β-silicon nitride (space group P6₃/m, No. 176), Pt at the Si position, most favourable atomic arrangement for each defect charge by DD-r2SCAN (remark: the supercell may bias an open shell's anisotropy; not checked against measurements) → sensitivity of the defect formation energy to biaxial tensile strain in the (001) plane, charge state +1, electron chemical potential at the VBM -150 meV/%, dE_f/dε for uniaxial stress ∥ [100] (ε > 0 in tension, q = +1, E_F = E_VBM, min. over orientations) -174 meV/%, maximum strain derivative of the defect formation energy over orientations, uniaxial tension along [100], charge state +1, Fermi level at the VBM 43 meV/%
C-type yttria, Mn at the Y position, most favourable atomic arrangement for each defect charge by r2SCAN (remark: the supercell may bias an open shell's anisotropy; not checked against measurements) → sensitivity of the defect formation energy to biaxial tensile strain in the (001) plane, charge state +1, electron chemical potential at the VBM 166 meV/%, dE_f/dε for uniaxial stress ∥ [110] (ε > 0 in tension, q = +1, E_F = E_VBM, min. over orientations) 53 meV/%, maximum strain derivative of the defect formation energy over orientations, uniaxial tension along [110], charge state +1, Fermi level at the VBM 80 meV/%
monoclinic hafnia (space group P2₁/c, No. 14), missing O atom complexed with W at the Hf position, most favourable atomic arrangement for each defect charge by HSE06 (remark: the supercell may bias an open shell's anisotropy; not checked against measurements) → dE_f/dε for biaxial strain in the (001) plane, tension positive, q = 0 71 meV/%, strain coefficient of the formation energy for uniaxial stress along [100], tension positive, charge state q = 0 20 meV/%
bixbyite In2O3 (space group Ia-3), Sc on In's site, in its lowest form at each charge by HSEsol (remark: the supercell may bias an open shell's anisotropy; not checked against measurements) → (dE_f/dε_∥)_min over orientations, (001) biaxial strain, tension positive, q = +1, E_F = E_VBM -34 meV/%, largest (most positive) strain derivative of the formation energy among defect orientations, (001) biaxial tension, charge state +1, Fermi level at the valence band maximum 40 meV/%, dE_f/dε for uniaxial stress ∥ [110] (ε > 0 in tension, q = +1, E_F = E_VBM, min. over orientations) -13 meV/%, maximum strain derivative of the defect formation energy over orientations, uniaxial tension along [110], charge state +1, Fermi level at the VBM 29 meV/%
rock salt magnesia, missing Mg atom complexed with Li at the Mg position, most favourable atomic arrangement for each defect charge by r2SCAN (remark: the supercell may bias an open shell's anisotropy; not checked against measurements) → (dE_f/dε_∥)_min over orientations, (001) biaxial strain, tension positive, q = -1, E_F = E_VBM -16 meV/%, largest (most positive) strain derivative of the formation energy among defect orientations, (001) biaxial tension, charge state -1, Fermi level at the valence band maximum -15 meV/%, dE_f/dε for uniaxial stress ∥ [110] (ε > 0 in tension, q = -1, E_F = E_VBM, min. over orientations) -17 meV/%, maximum strain derivative of the defect formation energy over orientations, uniaxial tension along [110], charge state -1, Fermi level at the VBM 2 meV/%
α-aluminum oxide (space group R3̄c, No. 167), H at an interstitial site complexed with a missing Al atom, most favourable atomic arrangement for each defect charge by HSEsol (remark: the spin is unsure; the supercell may bias an open shell's anisotropy; not checked against measurements) → dE_f/dε for biaxial strain in the (001) plane, tension positive, q = 0 -34 meV/%, strain sensitivity of the defect formation energy under [100] uniaxial tensile stress, signed minimum over orientations (q = 0) -21 meV/%, maximum ∂E_form/∂ε over orientations, uniaxial tension along [100] with lateral relaxation, charge state 0 5 meV/%
argutite (germania), N at the O position complexed with F at the O position, most favourable atomic arrangement for each defect charge by HSE06 (remark: the supercell may bias an open shell's anisotropy; not checked against measurements) → sensitivity of the defect formation energy to biaxial tensile strain in the (001) plane, charge state +1, electron chemical potential at the VBM -62 meV/%, slope of defect formation energy vs. tensile strain, uniaxial stress along [100], charge +1, Fermi level at the valence band edge -17 meV/%
monoclinic gallium(III) oxide, Au at the Ga position, most favourable atomic arrangement for each defect charge by DD-r2SCAN (remark: the supercell may bias an open shell's anisotropy; not checked against measurements) → sensitivity of the defect formation energy to biaxial tensile strain in the (001) plane, charge state +1, electron chemical potential at the VBM -92 meV/%, slope of defect formation energy vs. tensile strain, uniaxial stress along [100], charge +1, Fermi level at the valence band edge 12 meV/%
IGZO (space group P2/m, No. 10), Pt at the Ga position, cation-ordered phase, lowest-total-energy configuration at each defect charge by DD-r2SCAN (remark: the supercell may bias an open shell's anisotropy; not checked against measurements) → dE_f/dε for biaxial strain in the (001) plane, tension positive, q = 0 -109 meV/%, strain coefficient of the formation energy for uniaxial stress along [100], tension positive, charge state q = 0 35 meV/%
alpha-quartz silicon dioxide, Se at the O position, most favourable atomic arrangement for each defect charge by HSE06 (remark: the supercell may bias an open shell's anisotropy; not checked against measurements) → sensitivity of the defect formation energy to biaxial tensile strain in the (001) plane, charge state +1, electron chemical potential at the VBM -72 meV/%, dE_f/dε for uniaxial stress ∥ [100] (ε > 0 in tension, q = +1, E_F = E_VBM, min. over orientations) -67 meV/%, maximum strain derivative of the defect formation energy over orientations, uniaxial tension along [100], charge state +1, Fermi level at the VBM -17 meV/%
monoclinic ZrO2 (space group P21/c), Mn on Zr's site, in its lowest form at each charge by DD-r2SCAN (remark: the supercell may bias an open shell's anisotropy; not checked against measurements) → sensitivity of the defect formation energy to biaxial tensile strain in the (001) plane, charge state -2, electron chemical potential at the VBM -111 meV/%, slope of defect formation energy vs. tensile strain, uniaxial stress along [100], charge -2, Fermi level at the valence band edge -98 meV/%
hexagonal lanthana, H at an interstitial site complexed with a missing O atom, most favourable atomic arrangement for each defect charge by HSE06 (remark: the spin is unsure; the supercell may bias an open shell's anisotropy; not checked against measurements) → sensitivity of the defect formation energy to biaxial tensile strain in the (001) plane, charge state -2, electron chemical potential at the VBM -117 meV/%, slope of defect formation energy vs. tensile strain, uniaxial stress along [100], charge -2, Fermi level at the valence band edge -20 meV/%